| formula | space group | system | method | remark | result |
|---|---|---|---|---|---|
| As$_{2}$CuY | C2/m, no. 12 | substitutional Al on the As site ($\mathrm{Al_{As}}$) (4-fold site), 1 in 16 | r2SCAN meta-GGA | doubtful: the cells may differ in a second way, such as a distortion that only some of them made, so their differences needn't come from the stated change | a-axis lattice constant 5.567 Å; unit-cell edge length b 5.572 Å |
| MoTa$_{3}$ | Pmma, no. 51 | - | optPBE-vdW | doubtful: it includes the strain energy of another functional's geometry | formation energy from the elements -0.09 eV atom⁻¹ |
| Ag2Cu5 | I4/mmm | (100) surface, 5.5 Å film | HSE06 hybrid DFT | - | theoretical E$_{g}$ 0.00 eV |
| Al$_{2}$FeRh$_{3}$ | P4/mmm, no. 123 | - | PBEsol+DMFT | - | largest screened d-shell local moment in the paramagnetic phase 2.961 μ_B; instantaneous d-shell moment (maximum over sites) 3.088 μ_B |
| Al$_{2}$Ga$_{3}$N$_{6}$Sc | P$\bar{4}$m2, no. 115 | substitutional Zn on the Ga site ($\mathrm{Zn_{Ga}}$) (site 1 of 2), 1 in 12 | DFT (PBEsol) | doubtful | net spin magnetisation per cell 0.331 μ_B; largest atomic spin magnetic moment 0.076 μ_B |
| I$_{4}$TiZr | Cm, no. 8 | 2D sheet, 1 layer | DFT-LDA | - | conduction band minimum below the vacuum level 3.82 eV |
| ZrTi5C6 | P-3m1 | - | HSE06 hybrid DFT | - | density of states within about 0.4 eV of the Fermi energy 0.106 states/eV per atom |
| NbO$_{2}$ | Cmcm, no. 63 | - | DFT (PBEsol) | - | density of states within about 0.4 eV of the Fermi energy 0.423 states/eV per atom |
| GaInP$_{2}$ | P$\bar{4}$m2, no. 115 | neutral P-on-In antisite ($\mathrm{P_{In}}$) (site 1 of 2), 32-atom cell, from the pure elements | r2SCAN meta-GGA | doubtful: the cell, or its vacuum, may be too small for this result | formation energy 2.47 eV |
| MgScY$_{2}$ | - | (110)-oriented film, about 7 Å thick, with Ag for the outermost Mg | DFT-LDA | - | density of states within about 0.2 eV of the Fermi energy 1.649 states/eV per atom |
| Ca$_{2}$P$_{3}$Zn$_{2}$ | P$\bar{1}$, no. 2 | substitutional As on the P site ($\mathrm{As_{P}}$) (next to 3 Ca and 4 Zn), 1 in 12 | r2SCAN+D4 | - | theoretical largest spacing between adjacent energy levels near the Fermi level 0.609 eV; theoretical E$_{LUMO}$ − E$_{HOMO}$ 0.609 eV |
| (11$\bar{2}$0) AlBaHSn surface | P3m1, no. 156 | 11.4 Å film | r2SCAN+rVV10 | doubtful: it includes the strain energy of another functional's geometry | γ$_{surf}$ 0.91 J/m^2 |
| CuAsO2 | P-1 | sheet, 1 layer | MS1 | - | conduction band minimum below the vacuum level 2.58 eV |
| GeLaNi | P6$_{3}$/mmc, no. 194 | neutral Ni vacancy ($\mathrm{V_{Ni}}$), 24-atom cell, from the pure elements | PET-OMat-S (machine-learned potential) | - | formation energy 0.97 eV |
| Fe$_{2}$MnNSn | P4/mmm, no. 123 | substitutional Ga on the Sn site ($\mathrm{Ga_{Sn}}$), 12.5% Ga | DFT (PBEsol) | doubtful: the cells may be in different spin or electronic states, so their differences needn't come from the stated change | a-axis lattice constant 3.831 Å; c-axis length 3.762 Å; per-atom volume change ΔV/V$_{0}$ -2.076 % |
| CrMn$_{3}$Te$_{8}$ | R$\bar{3}$m, no. 166 | 2D sheet, 2 layers | rVV10 | - | cleavage energy 0.48 J/m^2 |
| (110) AlNb$_{2}$Ru$_{3}$ surface | P4/mmm, no. 123 | 6.6 Å film | r2SCAN meta-GGA | doubtful | density of states within about 0.2 eV of the Fermi energy 0.638 states/eV per atom |
| Cl$_{2}$F$_{4}$Rb$_{2}$W | C2/m, no. 12 | - | r2SCAN+SOC | doubtful: it includes the strain energy of another functional's geometry | formation energy from the elements -2.41 eV atom⁻¹ |
| CdMg$_{2}$O$_{7}$Zn$_{4}$ | Cm, no. 8 | neutral F interstitial defect ($\mathrm{F_{i}}$), 28-atom cell | DFT (PBEsol) | doubtful: the moment doesn't fit the electron count, so bands are partly filled on this k-mesh | net spin magnetisation per cell 0.807 μ_B; largest atomic spin magnetic moment 0.118 μ_B |
| AuF$_{2}$ | Cmce, no. 64 | 2D sheet, 4 layers | PBEsol+D3 | - | work function φ 6.26 eV |
| B$_{2}$CrGaO$_{6}$ | R$\bar{3}$, no. 148 | neutral B vacancy ($\mathrm{V_{B}}$), 40-atom cell, from the pure elements | mBEEF | doubtful: it includes the strain energy of another functional's geometry | formation energy 8.74 eV |
| Sr2Ir3CuGe4 | C222 | Al substituting for Ge (site 1 of 3), 1 in 12 | PET-OMAD-S (machine-learned potential) | - | substitution energy -0.24 eV |
| InAl4P2As3 | I-4m2 | Cd substituting for In, 1 in 5 | r2SCAN meta-GGA | - | substitution energy 1.10 eV |
| (010) Ca$_{2}$FP surface | Pmmn, no. 59 | 6.4 Å film | TASK | - | ionization potential (IP) 1.33 eV |
| Ba$_{3}$NiO$_{4}$ | R$\bar{3}$c, no. 167 | substitutional Rb on the Ba site ($\mathrm{Rb_{Ba}}$), 1 in 12 | r2SCAN+rVV10 | - | net spin magnetisation per cell 9 μ_B; largest atomic spin magnetic moment 1.520 μ_B |
| hexagonal perovskite BaNiO₃ | - | gallium at the nickel position (GaNi), 1 in 6 | HSE06 hybrid DFT | doubtful: it includes the strain energy of another functional's geometry | substitution energy 0.07 eV |
| Co$_{3}$Cr$_{2}$Ir$_{3}$ | Fmmm, no. 69 | - | rMGGAC | doubtful: the run may have ended in a false, metastable or unconverged electronic or spin state | net magnetic moment μ 1.30 μB/atom |
| CuInCl4 | I-4 | - | r2SCAN meta-GGA | - | a-axis lattice constant 5.429 Å; c-axis length 10.84 Å |
| SrPd3P | Pm | C substituting for P, 1 in 6 | DFT (PBEsol) | - | substitution energy 3.14 eV |
| (110) AgCu$_{2}$ surface | I4/mmm, no. 139 | 3.8 Å film | HSE06 hybrid DFT | - | density of states within about 0.2 eV of the Fermi energy 0.202 states/eV per atom |
| Al$_{14}$GeP$_{10}$Sb$_{5}$ | C2, no. 5 | - | HISS | - | theoretical largest spacing between adjacent energy levels near the Fermi level 1.026 eV; theoretical E$_{LUMO}$ − E$_{HOMO}$ 0.409 eV; largest atomic spin magnetic moment 0.130 μ_B |
| EuGe2-type BaSi$_{2}$ | - | - | vdW-DF2 | - | density of states within about 0.4 eV of the Fermi energy 0.192 states/eV per atom |